Simulation summary

| Formula | Case | Method | Remark | Ionization potential [eV] |
|---|---|---|---|---|
| Ga4Se3S | isolated sheet | HSE06@PBE | doubtful | 6.40 |
| InGaS2 | isolated sheet | GGA-PBE | doubtful | 6.19 |
| PbO | sheet, +6% uniaxial strain in its plane, at right angles to a shortest lattice vector | GGA-PBEsol | - | 4.72 |
| BSb | isolated sheet | HSE06 | - | 4.72 |
| CrPS4 | isolated sheet, -1% biaxial strain in its plane | GGA-PBEsol | - | 5.58 |
| In8Te2Se5S | isolated sheet | PBE+rVV10L | - | 5.78 |
| W2S3Se | sheet | GGA-PBE | doubtful | 5.73 |
| Bi2Te3 | isolated sheet | revPBE | - | 5.40 |